{"compound": "CuGaSeTe", "space_group": "I212121, no. 24", "method": "SCAN", "remark": "doubtful: it includes the strain energy of another functional's geometry", "E_f [eV atom⁻¹]": -0.38}
{"compound": "TiNbMoGa", "space_group": "P4mm", "method": "HSE06", "elastic constant C13 [GPa]": 118.8, "elastic constant C33 [GPa]": 251.9, "elastic constant C44 [GPa]": 91.84, "ν (Hill average)": 0.282, "isotropic aggregate VP [km/s]": 6.092, "speed of sound (shear waves, polycrystal) [km/s]": 3.356}
{"compound": "Cu2GeS2Se", "space_group": "Imm2", "system": "+1% biaxial strain in the (001) plane", "method": "MACE-MPA-0 (machine-learned potential)", "atomic volume [Å3/atom]": 19.9}
{"compound": "Li3Zr3PdPt2Ga3", "space_group": "Imm2", "method": "HSE06", "theoretical E_gap [eV]": 1.45}
{"compound": "BaPtSeO6", "space_group": "P312, no. 149", "method": "PET-OMat-S (machine-learned potential)", "elastic constant C44 [GPa]": 35.16, "ν (Hill average)": 0.315, "isotropic aggregate VP [km/s]": 4.937, "speed of sound (shear waves, polycrystal) [km/s]": 2.567, "Debye temperature from elastic constants [K]": 346.9}
{"compound": "Fe2AlSi", "space_group": "P4/mmm, no. 123", "method": "HSE06", "remark": "without LO-TO splitting", "highest Γ-point phonon frequency [1/cm]": 406}
{"compound": "ZrIn2Si", "space_group": "I4/mmm", "method": "HSE06", "bulk modulus B [GPa]": 97}
{"compound": "ordered Na0.5K0.5Se0.5S0.5", "space_group": "P3m1, no. 156", "method": "PBEsol", "static dielectric constant": 10.7}
{"compound": "In2Al3As3Bi2", "space_group": "R3m", "system": "on the lattice of In2Al3As3Sb2", "method": "HSE06", "density of states within about 0.2 eV of the Fermi energy [states/eV per atom]": 0.041}
{"compound": "Zn3Ga3Si2TaO14", "space_group": "P321, no. 150", "method": "SevenNet-0 (machine-learned potential)", "wavenumber of the lowest-lying optical phonon at the Brillouin zone centre (negative if imaginary) [1/cm]": -116.0}
{"compound": "RuRhZnSn", "space_group": "F-43m", "method": "HISS", "density of states within about 0.2 eV of the Fermi energy [states/eV per atom]": 0.206, "avg. Fermi velocity vF [10⁵ m/s]": 10.86}
{"compound": "LiGeP", "space_group": "P3m1, no. 156", "method": "r2SCAN", "atomic volume [Å3/atom]": 19.0}